According to r2SCAN+rVV10, a free-standing (112) film of 8 cation layers cut from tetragonal (P42/nmc) ZrO2 (indexed on a 3.6 × 3.6 × 5.2 Å cell, with 1 HF taken up on each face per 37 Å² cell) (remark: not checked against measurements; the bare film is only metastable; it may have no barrier to the lower form; sensitive to the arrangement of H; only metastable) has an ionization energy shift with respect to the bare film (referenced to the bulk band edge, average of both faces) of 1.51 eV.
At the r2SCAN+rVV10 level, a free-standing (101) film of 8 cation layers cut from non-polar orthorhombic (Pbcn) HfO2 (indexed on a 4.9 × 5.7 × 5.2 Å cell, with 2 H2O taken up on each face per 41 Å² cell) (remark: not checked against measurements; the bare film is only metastable; sensitive to the arrangement of H) shows an ionization energy shift with respect to the bare film (referenced to the bulk band edge, average of both faces) of -0.10 eV.
At the r2SCAN+rVV10 level, an unsupported 8-cation-layer (011) slab cleaved from ferroelectric o-Hf₀.₅Zr₀.₅O₂ (Pca21) (polar along c, Hf and Zr ordered in alternate layers, after adsorption of 3 HF on each face of the 37 Å² cell) (remark: not checked against measurements; the bare film is only metastable; sensitive to the arrangement of H) shows an ionization energy shift with respect to the bare film (referenced to the bulk band edge, average of both faces) of 1.40 eV.